Calculated properties

According to PBE0-D3(BJ)//ωB97X-D3(BJ), the reactant complex of the gas-phase insertion Pt(CH3)3Cp + SiH2 → Pt(SiH2CH3)(CH3)2Cp (singlet) (remark: not checked against measurements) has a H − H(separated reactants) at 298 K of -34.3 kJ mol⁻¹.
According to r2SCAN-D4//ωB97X-D3(BJ), the pre-reaction adduct of CH3C(O)OH with the OSiH2OSiH2OSiH2 ring en route to CH3C(O)OSiH2OSiH2OSiH2OH in the gas phase (singlet; second reactant: a molecular model of a siloxane ring of three Si; surface modeled: silica) (remark: not checked against measurements) has a H − H(separated reactants) at 298 K of -29.8 kJ mol⁻¹.
At the PW6B95-D3(BJ)//ωB97X-D3(BJ) level, the reactant complex of the gas-phase ligand exchange Ti(CH3)2Cp2 + AlH3 → TiH(CH3)Cp2 + AlH2(CH3) (singlet) (remark: not checked against measurements) shows a H − H(separated reactants) at 298 K of -53.6 kJ mol⁻¹.
At the PBE0-D3(BJ)//ωB97X-D3(BJ) level, the reactant adduct of the vapor-phase abstraction step Ga(C2H5)3 + OH → Ga(C2H4)(C2H5)2 + H2O (doublet) (remark: not checked against measurements) shows a H − H(separated reactants) at 298 K of -190.6 kJ mol⁻¹.
At the ωB97M-V//ωB97X-D3(BJ) level, an intermediate of the gas-phase silylation Ir(EtCp)(cod) + SiH4 → Ir(SiH3)(cod) + EtCpH (singlet, whose only reacting bonds are the old Ir-C and the new Ir-Si; EtCpH: 1-ethylcyclopentadiene, cod: 1,5-cyclooctadiene) (remark: not checked against measurements) shows a H − H(separated reactants) at 298 K of 49.1 kJ mol⁻¹.
According to PBE0-D3(BJ)//ωB97X-D3(BJ), the reactant complex (RC) for the insertion reaction SiH3N(CH3)2 + SiH2 → CH3N(CH3)SiH2SiH3 in the gas phase (singlet) (remark: not checked against measurements) has a H − H(separated reactants) at 298 K of -134.8 kJ mol⁻¹.
At the r2SCAN-D4//ωB97X-D3(BJ) level, an intermediate in the gas-phase exchange of ligands between ZnCl2 and Al(CH3)3 to give Zn(CH3)Cl and Al(CH3)2Cl (singlet, with both the old and the new bonds) (remark: not checked against measurements) shows a H − H(separated reactants) at 298 K of -104.2 kJ mol⁻¹.
At the PBE0-D3(BJ)//ωB97X-D3(BJ) level, the product complex of the gas-phase ligand exchange TaF5 + AlH(CH3)2 → TaHF4 + Al(CH3)2F (singlet) (remark: not checked against measurements) shows a H − H(separated reactants) at 298 K of -143.1 kJ mol⁻¹.
According to PBE0-D3(BJ)//ωB97X-D3(BJ), the reactant complex of the gas-phase ligand exchange Al(CH3CH(CH3)O)(CH3)2 + BH3 → AlH(CH3)2 + BH2OCH(CH3)2 (singlet) (remark: not checked against measurements) has a H − H(separated reactants) at 298 K of -141.7 kJ mol⁻¹.
At the PW6B95-D3(BJ)//ωB97X-D3(BJ) level, the reactant-complex minimum on the gas-phase potential energy surface for the protolysis Zn(C2H5)2 + (CH3)2NNH2 → Zn(CH3N(CH3)NH)(C2H5) + C2H6 (singlet) (remark: not checked against measurements) shows a H − H(separated reactants) at 298 K of -40.2 kJ mol⁻¹.
At the PBE0-D3(BJ)//ωB97X-D3(BJ) level, the exit-channel complex of the gas-phase WF6 + HOSiH2OSiH2OH → W(OSiH2OSiH2OH)F5 + HF reaction (singlet; path: proton relay through the neighboring OH; second reactant: a molecular model of a pair of neighbouring silanols; surface modeled: silica) (remark: not checked against measurements) shows a H − H(separated reactants) at 298 K of -55.1 kJ mol⁻¹.
At the r2SCAN-D4//ωB97X-D3(BJ) level, the precursor complex in the gas-phase ligand metathesis of ScCl3 with Zn(C2H5)2 giving Sc(C2H5)Cl2 and Zn(C2H5)Cl (singlet) (remark: not checked against measurements) shows a H − H(separated reactants) at 298 K of -122.7 kJ mol⁻¹.